Simulation summary

Q: What does DFT-HSE06 give for La₂Pd₂PBiO₂ (P4mm)?
A: The density of states within about 0.2 eV of the Fermi level is 0.355 states/eV per atom.

Task: estimate the PET-OMAD-S (machine-learned potential) result for Zn₃S₂Te (P6₃mc).
Answer: lowest optical phonon at the zone centre (negative if imaginary) 27.46 cm⁻¹, mean lattice thermal conductivity at 300 K 7.561 W/(m K), lattice thermal conductivity across the c axis at 300 K 8.247 W/(m K), lattice thermal conductivity along the c axis at 300 K 6.188 W/(m K) and mean lattice thermal conductivity at 300 K with a single isotope of each element 7.873 W/(m K)

Task: estimate the DFT-PBEsol result for Rb2ZrCl2I4 (C2/m) (+1% biaxial strain in the (001) plane).
Answer: volume 37.3 Å³ per atom

Q: What does DFT-PBEsol give for Ag₄Pd₂GaAl (P-6m2)?
A: The elastic constant C33 is 171.5 GPa, the elastic constant C44 is 25.79 GPa, the Poisson's ratio (Hill average) is 0.388, the longitudinal speed of sound in a polycrystal is 4.176 km/s, the transverse speed of sound in a polycrystal is 1.787 km/s and the elastic Debye temperature is 235.1 K.

Task: estimate the SCAN result for Ga₂NAs (P3m1) (biaxial ε∥ = -1%, (0001) plane).
Answer: density of states within about 0.2 eV of the Fermi level 0.121 states/eV per atom, energy relative to the unstrained cell 2.028 meV/atom and mean in-plane stress, positive in tension -2.390 GPa

Q: What does HSE03 give for HfZr₂ (P6/mmm) (biaxial ε∥ = -1%, (0001) plane) (remark: without LO-TO splitting)?
A: The highest zone-center phonon frequency is 160 cm⁻¹.

Q: What does DFT-PBEsol give for Au₃InSb₂ (I4/mmm) ([100], [001] shear strain component = +3.6%)?
A: The density of states within about 0.2 eV of the Fermi level is 0.427 states/eV per atom, the energy relative to the unstrained cell is 0.375 meV/atom and the shear stress is 0.171 GPa.

Q: What does DFT-HSE06 give for Mg₃ZnS₂Te₂ (R3m)?
A: The volume is 26.9 Å³ per atom.